First-principles data

We ran GGA-PBEsol on Au6Sn5 (No. 15) and found that its average DOS within approximately ±0.4 eV of the Fermi level is 0.373 states/eV per atom.

When Sc2AsSb (No. 166) is calculated with GGA-PBEsol, the average DOS within approximately ±0.4 eV of the Fermi level is 0.226 states/eV per atom.

We ran GGA-PBEsol on Hf4Pt4Zn3Cd (No. 2) (+2.4% biaxial strain in the (010) plane, other dimensions held) and found that its average DOS within approximately ±0.4 eV of the Fermi level is 0.449 states/eV per atom, its strain-induced change in total energy is 22.30 meV atom⁻¹ and its average of the two in-plane principal stresses (tension taken as positive) is 8.273 GPa.

We ran GGA-PBEsol on Y2Pt (Pnma) and found that its average DOS within approximately ±0.4 eV of the Fermi level is 0.925 states/eV per atom.

When ReMo3S2Se4Te2 (No. 156) is calculated with rev-vdW-DF2, the average DOS within approximately ±0.4 eV of the Fermi level is 0.246 states/eV per atom.

We ran HSE on MnFe5CoGe (No. 10) (+1% biaxial strain in the (100) plane) and found that its average DOS within approximately ±0.4 eV of the Fermi level is 0.387 states/eV per atom, its DOS spin polarization near E_F is -43.10 % and its maximum local spin moment is 3.676 μ_B.

We ran r²SCAN+rVV10 on TaCoS5 (No. 63) and found that its average DOS within approximately ±0.4 eV of the Fermi level is 0.635 states/eV per atom.

When Pb5Ge4Si7 (Pm) (+1.8% shear strain between [010] and [001]) is calculated with GGA-PBEsol, the average DOS within approximately ±0.4 eV of the Fermi level is 0.234 states/eV per atom, the strain-induced change in total energy is 0.400 meV atom⁻¹ and the shear stress τ is 0.272 GPa.

We ran optB86b-vdW on Cr5B3 (No. 140) (+1.5% biaxial strain in the (001) plane, other dimensions held) and found that its average DOS within approximately ±0.4 eV of the Fermi level is 0.861 states/eV per atom.

We ran WC on Sc5HfN5 (No. 12) and found that its average DOS within approximately ±0.4 eV of the Fermi level is 0.287 states/eV per atom.

We ran r²SCAN on BaSr3Au4Pb4 (C2/m) (on the lattice of BaSr3Au4Sn4) and found that its average DOS within approximately ±0.4 eV of the Fermi level is 0.516 states/eV per atom.

We ran HSE on Co3CuSe4S4 (No. 12) and found that its average DOS within approximately ±0.4 eV of the Fermi level is 0.226 states/eV per atom.

We ran HISS on Fe3B (No. 62) (+2% biaxial strain in the (010) plane, other dimensions held) and found that its average DOS within approximately ±0.4 eV of the Fermi level is 0.230 states/eV per atom, its DOS spin polarization near E_F is -12.56 % and its maximum local spin moment is 3.026 μ_B.

We ran r²SCAN on LuCu6Se8 (No. 225) and found that its average DOS within approximately ±0.4 eV of the Fermi level is 0.328 states/eV per atom.

When Au3InSb2 (No. 63) is calculated with GGA-PBEsol, the average DOS within approximately ±0.4 eV of the Fermi level is 0.368 states/eV per atom.

When IrPtRh4Ni2Al8 (No. 44) (-1.5% uniaxial strain along [001]) is calculated with BEEF-vdW, the average DOS within approximately ±0.4 eV of the Fermi level is 0.472 states/eV per atom.

We ran MS0 on Mo3VTe8 (No. 44) and found that its average DOS within approximately ±0.4 eV of the Fermi level is 0.357 states/eV per atom.

We ran GGA-PBEsol on Fe2Co7Pt3 (No. 8) (on the lattice of Fe2Co7Ni3) and found that its average DOS within approximately ±0.4 eV of the Fermi level is 1.154 states/eV per atom, its DOS spin polarization near E_F is -9.93 % and its maximum local spin moment is 2.304 μ_B.

We ran TASK on Ti3Cr3CN5 (P3m1) and found that its average DOS within approximately ±0.4 eV of the Fermi level is 0.335 states/eV per atom, its DOS spin polarization near E_F is 37.97 % and its maximum local spin moment is 3.132 μ_B.

When Ir8Ni3 (No. 12) is calculated with optB88-vdW, the average DOS within approximately ±0.4 eV of the Fermi level is 1.208 states/eV per atom.

When WMo2TiSe8 (P3m1) (+3.6% uniaxial strain along [11-20]) is calculated with BEEF-vdW, the average DOS within approximately ±0.4 eV of the Fermi level is 0.195 states/eV per atom, the strain-induced change in total energy is 10.61 meV atom⁻¹ and the tension-positive uniaxial stress is 4.083 GPa.

When W2CrTe4Se2 (No. 156) (spins alternating (0001) planes) is calculated with rev-vdW-DF2, the average DOS within approximately ±0.4 eV of the Fermi level is 0.428 states/eV per atom and the maximum local spin moment is 2.353 μ_B.

When In4BiAs2 (P1) (on the lattice of Sn4BiAs2) is calculated with GGA-PBEsol, the average DOS within approximately ±0.4 eV of the Fermi level is 0.385 states/eV per atom.

We ran SG4 on Pt2Ni2AgRu3 (P1) (remark: doubtful: the average over energy may be far from the value at the Fermi level itself, and can even change the other way) and found that its average DOS within approximately ±0.4 eV of the Fermi level is 1.372 states/eV per atom.